First-principles data

| Crystal | Space group | Method | Maximum local spin moment [μB] |
|---|---|---|---|
| CrO6PtSr3 | C2/c, no. 15 | DFT (r2SCAN) | 3.630 |